Within r2SCAN, Ca3Pt4Si4 (#71) is found to have a Re ε_r at 633 nm wavelength of -8.3 and an imaginary part of the dielectric function at 633 nm of 13.
Within r2SCAN, Ca3P3Pd2 (#63) is found to have a Re ε_r at 633 nm wavelength of 8.6 and an imaginary part of the dielectric function at 633 nm of 8.5.